Task: estimate the GW (G0W0 from HSE06) result for C3H5NTe2 (No. 2).
Answer: theoretical smallest direct gap 4.078 eV